| compound | space group | theory | ΔE_f [eV/atom] |
|---|---|---|---|
| Ti2SSeTe2 | P3m1 | rVV10 | -0.80 |